DFT results

Within DFT-PBE, hexagonal Co2AgPd [P-6m2] (superlattice, 3/3 stacking) is found to have a density ρ of 9.870 g/cm³, a mean NN distance of 2.659 Å, an a of 2.705 Å, a lattice parameter c of 26.45 Å, a mean bond length at the Ag site for 12-fold coordination of 2.740 Å and a mean bond length at the Pd site for 12-fold coordination of 2.668 Å.

YScAl2N4 [Cm] was studied in DFT-PBE, where its direction-averaged hole mass m_h (harmonic mean) equals 0.519 m_0.